Calculated properties

CrRh3 [#221] by optB88-vdW+SOC => net magnetic moment μ 0.30 μ_B/atom